Calculated properties

Task: estimate the DFT (r2SCAN) result for Ba$_3$As$_2$Sb in P-62m.
Answer: volume 39 Å³ per atom